Formula; Space group; Case; Theory; Remark; Result; experiment
Fe8Co7Pd; Pm-3m; -; r²SCAN; -; energy of formation -0.17 eV/atom; -
MgPdAs; I4/mmm; -; r²SCAN; -; energy of formation -0.39 eV/atom; -
NaZnSb; Pbca; -; r²SCAN; -; "density 5.06 g/cm³; energy above competing phases 11 meV/atom; cohesive energy 2.11 eV/atom"; -
ScGa3O5; C2/m; temperature: 300; r²SCAN; -; "lattice thermal conductivity in its best direction at 300 K by the Boltzmann equation in r2SCAN 30.46 W/(m K); mean lattice thermal conductivity with one isotope of each element at 300 K by the Boltzmann equation in r2SCAN 16.59 W/(m K); share of the heat-carrying phonons' scattering that is by four-phonon collisions at 300 K by the Boltzmann equation in r2SCAN 4.9 %; free path beyond which half of the heat is carried at 300 K by the Boltzmann equation in r2SCAN 79.9 nm; lattice thermal conductivity along a at 300 K by the Boltzmann equation in r2SCAN 11.09 W/(m K); lattice thermal conductivity along b at 300 K by the Boltzmann equation in r2SCAN 30.46 W/(m K)"; -
GaAl; P-3m1; -; r²SCAN; -; energy of formation 0.05 eV/atom; -
LaBi2; Pnnm; -; isotropic Eliashberg theory in r2SCAN; -; superconducting temperature by isotropic Eliashberg theory in r2SCAN 0.4 K; -
BiScSe2; R-3m; -; r2SCAN+rVV10; -; "density 6.29 g/cm³; energy above competing phases 96 meV/atom; cohesive energy 4.27 eV/atom; states at Fermi level 0.15 per eV per atom"; -
HgGe3Si4As2; C2; -; r2SCAN+rVV10; -; "density 5.11 g/cm³; energy above competing phases 89 meV/atom; cohesive energy 3.79 eV/atom"; -
Mg5In2Ga; I4/mcm; -; r²SCAN; -; energy of formation -0.11 eV/atom; -
ZrRhSn; P-62c; -; anisotropic Eliashberg theory in r2SCAN; -; superconducting temperature by anisotropic Eliashberg theory in r2SCAN 1.0 K; -
Fe2RuTe3Se3; Pmn21; gap: HSE06, wavelength: 365, period: 100, width: 27, height: 150; Meep, on r2SCAN+rVV10 with the gap of HSE06; -; "wire-grid extinction ratio at 365 nm 54.3 dB; wire-grid transmittance at 365 nm 65 %"; -
Ba4PbBi5; C2/m; -; r2SCAN+rVV10; -; bulk modulus 36 GPa; -
Li2GeV2O8; P-4; -; r²SCAN; -; "density 2.92 g/cm³; energy above competing phases 70 meV/atom; cohesive energy 5.30 eV/atom"; -
epsilon-TaN; P-62m; spin-orbit: if heavy; Ziman's formula (on r2SCAN's electron-phonon coupling, with PBEsol's spin-orbit correction); -; rise of the phonon-limited resistivity with temperature at 300 K in r2SCAN, with any correction for spin-orbit coupling 0.438 % per K; -
PbAl9P9Te2S36; P1; -; HSE06 with spin-orbit coupling; -; share of Rashba's pattern in the valence edge's spins in HSE06 9 %; -
K2PrSbS4; P2/c; -; HSE06; 4f levels left out; "calculated least direct gap 2.54 eV; calculated band gap with spin-orbit coupling 1.80 eV"; -
CaNiOs3Sb12; R-3; -; r²SCAN; -; net moment 0.00 μB/atom; -
Ge7Si; Pm; -; r²SCAN; -; "shear modulus 52 GPa; Young's modulus 126 GPa"; -
PbSnS2; P21/c; -; r2SCAN+rVV10; -; volume 25.4 Å³/atom; -
Hf2BN; R-3m; -; r²SCAN; -; "density 12.44 g/cm³; energy above competing phases 95 meV/atom; cohesive energy 7.24 eV/atom; states at Fermi level 0.21 per eV per atom"; -
Mg2BeC; R3m; -; r²SCAN; -; net moment 0.00 μB/atom; -
Li2MgS2; P-3m1; -; HSE06; -; calculated band gap 4.63 eV; -
Cd2ZnAsI3; Pm; -; perturbation theory (r2SCAN); -; electronic permittivity, as AMSET was given it 5.4; -
Ag2CdGeS4; P-42m; -; r²SCAN; -; energy of formation -0.42 eV/atom; -
Y3NiRh2; P-3m1; (12-32) surface plane, non-spin-polarized; r²SCAN; -; surface energy 1.39 J/m2; -
HfGeBr3Cl3; R3; -; Meep, on r2SCAN with the gap of HSE06; -; "wire-grid extinction ratio at 193 nm 22.6 dB; wire-grid transmittance at 193 nm 29 %"; -
B2O3; Cc; -; HSE06; -; energy of formation -2.38 eV/atom; B2O3 (hexagonal, P3121): formation enthalpy = -1272.8 kJ/mol (298 K)
Y3ScO6; Ia-3; -; r²SCAN; -; "lattice thermal conductivity along a at 300 K by the Boltzmann equation in r2SCAN 8.88 W/(m K); lattice thermal conductivity along b at 300 K by the Boltzmann equation in r2SCAN 8.88 W/(m K); lattice thermal conductivity along c at 300 K by the Boltzmann equation in r2SCAN 8.88 W/(m K); free path beyond which half of the heat is carried at 300 K by the Boltzmann equation in r2SCAN 70.7 nm; mean lattice thermal conductivity with one isotope of each element at 300 K by the Boltzmann equation in r2SCAN 8.89 W/(m K); share of the heat-carrying phonons' scattering that is by four-phonon collisions at 300 K by the Boltzmann equation in r2SCAN 2.1 %"; -
HgTe6; C2; temperature: 300, bands: hse06, carriers: holes, doping: 19; strained cells' levels (r2SCAN, without spin-orbit coupling); -; holes' deformation potential 2.5 eV; -
PbCuOSe; P4/nmm; -; r²SCAN; -; "lowest plasma frequency of any direction 1.25 eV; highest plasma frequency of any direction 3.48 eV; plasma frequency along a 3.48 eV; plasma frequency along b 3.48 eV; plasma frequency along c 1.25 eV; root-mean-square Fermi velocity 3.73 10⁵ m/s"; -
Fe3AlTe2; P63/mmc; -; PBEsol; -; energy of formation -0.15 eV/atom; -
SrBr2; P4/n; -; r2SCAN, averaged at 300 K, over all directions; -; mean hole mass 3.73 mₑ; -